First-principles data

compound, case, theory, Bader charge on the reacting Br atom in the transition state [e]
Cu(100) with a terrace Br coverage of 3.9 nm⁻², "etch step *CuBr + *Br → CuBr2(g) (the Cu is an adatom, and takes Br from the terrace), 1.01 nm² surface cell", r²SCAN+rVV10, -0.47